Crystal	Symmetry	System	Theory	Remark	Result
Ge5Si (100)	I-4m2	4.0 Å thick hydrogen-passivated film	DFT (LDA)	doubtful: it includes the strain energy of another functional's geometry	surface energy relative to the bulk and H2 molecules 0.142 J/m²
NiAl	-	(110) film, about 10 Å thick, with In for the outermost Al	DFT-PBEsol	-	work function 4.2 eV
Al3InSb2As2	Pmm2	neutral Al vacancy (site 3 of 3), 32-atom cell	DFT-PBEsol	-	mean outward shift of the defect site's first shell of neighbours -0.309 Å; largest shift of a host atom 0.511 Å
ordered AsSbSe0.5Te2.5	Cm	P_Te defect (site 3 of 5), 1 in every 15 substituted	DFT-PBE	-	lattice constant a 7.186 Å; lattice constant b 4.143 Å; lattice constant c 20.25 Å; mean distance from the doped site to its 6 nearest neighbours 2.901 Å; change in volume per atom -2.461 %